compound  space group  case  functional  result
antiperovskite Ca3PbO  Pm-3m  -  AM05  calculated E_gap (HOMO-LUMO) 0.000 eV
NaAgTa2S6  C2/m  Ti on the Ta site (Ti_{Ta}), 1-in-6 replacement  PBE  calculated E_gap (HOMO-LUMO) 0.000 eV
Ga3AlSb4  P3m1  Se on the Sb site (Se_{Sb}) (site 1 of 4), 1-in-16 replacement  r2SCAN  calculated E_gap (HOMO-LUMO) 0.000 eV
CdAs2  I4122  Se substituting for As, 25% Se  r2SCAN  calculated E_gap (HOMO-LUMO) 0.000 eV
WMoS2Te2  P3m1  Fe on the W site (Fe_{W}), 1-in-4 replacement  vdW-DF-cx  calculated E_gap (HOMO-LUMO) 0.000 eV
Mg2ZnO3  P-6m2  Cu substituting for Mg (site 2 of 3), 25% Cu  PBE+U  calculated E_gap (HOMO-LUMO) 0.925 eV
WMoSTe3  P3m1  neutral W interstitial, 24-atom cell  PBE  calculated E_gap (HOMO-LUMO) 0.000 eV
Zr2GeSiS2  P-4m2  neutral Ge interstitial, 24-atom cell  PBEsol  calculated E_gap (HOMO-LUMO) 0.000 eV
Ge2SiN4  I-42d  C substituting for N, 1 in 16  HSE06@PBE  calculated E_gap (HOMO-LUMO) 2.256 eV; total spin magnetic moment of the cell 1 Bohr magnetons; max. atomic spin moment m_s 0.232 Bohr magnetons
WMoS3Se  P3m1  Cl on the S site (Cl_{S}) (site 2 of 3), 16.7% Cl doping  PBE+D3(BJ)  calculated E_gap (HOMO-LUMO) 0.000 eV
diamond-cubic germanium  Fd-3m  C on a lattice site (C_{Ge}), 1-in-32 replacement  HSE06  calculated E_gap (HOMO-LUMO) 0.169 eV
niobium monophosphide (NbP)  I4_1md  neutral P vacancy (V_{P}), biaxial ε_∥ = +1% on (001), 36 atoms/cell  AM05  calculated E_gap (HOMO-LUMO) 0.000 eV
Be4TeO7  F-43m  neutral Te vacancy (V_{Te}), 48-atom supercell  HSE06@PBE  calculated E_gap (HOMO-LUMO) 2.311 eV; max. atomic spin moment m_s 0.501 Bohr magnetons
In3Ga2As3Sb2  Cm  neutral In vacancy (next to 1 As and 3 Sb), 30-atom cell  PBEsol+D3  calculated E_gap (HOMO-LUMO) 0.000 eV
CaFeP2O7  P-1  neutral O vacancy (V_{O}) (site 7 of 7), 44-atom supercell  HSE06  calculated E_gap (HOMO-LUMO) 3.359 eV; total spin magnetic moment of the cell 16 Bohr magnetons; max. atomic spin moment m_s 3.746 Bohr magnetons
HfTi2VO8  Pm  neutral Ti vacancy (Vac_{Ti}) (site 1 of 2), 24-atom supercell  WC  calculated E_gap (HOMO-LUMO) 0.035 eV